DFT results

According to r²SCAN, In2Al3As4Sb (space group Cm) has a density ρ of 4.639 g/cm3, a mean NN distance of 2.509 Å, a length of lattice vector a of 13.89 Å, a lattice constant b of 4.204 Å, a length of lattice vector c of 10.29 Å and a β angle of the conventional unit cell of 119.3 degrees.